First-principles data

crystal & space group & case & functional & remark & result \\
\hline
FeCo & Imma, No. 74 & (001) surface, 16.1 Å slab & MACE-MPA-0 (machine-learned potential) & - & surface energy σ 2.29 J/m^2 \\
Zn5S2Se2Te & I-4m2, No. 119 & - & DFT (PBE) & without LO-TO splitting & highest phonon wavenumber at q = 0 (without LO–TO splitting) 290 1/cm \\